{"compound": "NbReS2Se2", "space_group": "#160", "method": "PBE+D3(BJ)", "DOS within ~0.2 eV of EF [states/eV per atom]": 0.575}
{"compound": "SrGeN2", "space_group": "#129", "method": "PBE+D2", "remark": "doubtful", "DOS within ~0.2 eV of EF [states/eV per atom]": 0.150}
{"compound": "TiCrCo4", "space_group": "#216", "method": "DFT (PBEsol)", "DOS within ~0.2 eV of EF [states/eV per atom]": 1.534, "spin polarisation in the vicinity of the Fermi level [%]": -9.33, "maximum atom-resolved spin moment [μ_B]": 2.640}
{"compound": "Pb4C3Ge", "space_group": "P3m1", "method": "DFT-LDA", "DOS within ~0.2 eV of EF [states/eV per atom]": 0.224}
{"compound": "FeVSi2", "space_group": "#4", "method": "DFT (PBE)", "DOS within ~0.2 eV of EF [states/eV per atom]": 0.820}
{"compound": "TiMo", "space_group": "#65", "method": "DFT-LDA", "DOS within ~0.2 eV of EF [states/eV per atom]": 1.062, "relative energy E_rel (reference: Cmme structure) [meV/atom]": -81.17}
{"compound": "Si2GeC", "space_group": "#8", "system": "uniaxially strained by +2% along [010], zero transverse strain", "method": "r2SCAN meta-GGA", "DOS within ~0.2 eV of EF [states/eV per atom]": 0.117}
{"compound": "Ag3Zn", "space_group": "#221", "method": "r2SCAN meta-GGA", "DOS within ~0.2 eV of EF [states/eV per atom]": 0.253, "avg. Fermi velocity vF [10⁵ m/s]": 13.14}
{"compound": "IrTi", "space_group": "#221", "method": "DFT (PBE)", "DOS within ~0.2 eV of EF [states/eV per atom]": 1.738}
{"compound": "Hf3Co3GeSi2", "space_group": "#189", "method": "DFT (PBEsol)", "DOS within ~0.2 eV of EF [states/eV per atom]": 0.686, "maximum atom-resolved spin moment [μ_B]": 0.000}
{"compound": "TaMoN2", "space_group": "P-3m1", "method": "AM05", "DOS within ~0.2 eV of EF [states/eV per atom]": 0.382}
{"compound": "YNbCoAu", "space_group": "#38", "system": "uniaxially strained by +1.5% along [001], zero transverse strain", "method": "r2SCAN meta-GGA", "DOS within ~0.2 eV of EF [states/eV per atom]": 0.460, "avg. Fermi velocity vF [10⁵ m/s]": 3.833, "E(ε) − E(0) [meV/atom]": 1.411, "longitudinal stress in uniaxial tension (+) or compression (−) [GPa]": 1.863}